Ba8Mg2In (C2/m) was studied in r2SCAN meta-GGA, where its spontaneous magnetization equals 0.058 T and its degree of spin polarisation at the Fermi energy equals 32 %. Within r²SCAN+U, Na3LiNp2O6 (C2/m) is found to have a spontaneous magnetization of 0.42 T. ordered NpOI0.5Br0.5 (P4mm, #99) was studied in r²SCAN+rVV10, where its spontaneous magnetization equals 0.68 T. Within r²SCAN+U, NH4NiGa2(PO4)3·2H2O (C2/c, #15) is found to have a spontaneous magnetization of 0.082 T. Within r2SCAN meta-GGA, Cu4Pt4Ni5 (I4/m, #87) is found to have a spontaneous magnetization of 0.35 T and a degree of spin polarisation at the Fermi energy of -70 %. Within r²SCAN+rVV10, GdNa3I2Br4 (C2, #5) is found to have a spontaneous magnetization of 0.25 T. RuFe3V4 (P4/mmm, #123) was studied in r2SCAN meta-GGA, where its spontaneous magnetization equals 0.37 T and its degree of spin polarisation at the Fermi energy equals 41 %. Within r2SCAN meta-GGA, C14 Laves phase ThMn2 (P63/mmc) is found to have a spontaneous magnetization of 0.029 T and a degree of spin polarisation at the Fermi energy of -1 %.